Simulation summary

We ran HSEsol on triclinic Mg15BeGe16Sb31P (P1) and found that its computed band gap is 0.89 eV.